Computed values

[rev-vdW-DF2] Ir(Me-amd)(CO)2 adsorbed on Al/Ir-terminated IrAl(110), Me-amd: N,N'-dimethylacetamidinate: closest Ir(ads)–Al(surf) contact = 2.41 Å, shortest adsorbate-surface Ir-Ir bond length = 2.66 Å, closest N(ads)–Ir(surf) contact = 2.15 Å, closest N(ads)–Al(surf) contact = 2.04 Å, closest C(ads)–Ir(surf) contact = 2.00 Å, r_max(C–N), adsorbate-internal bonds = 1.48 Å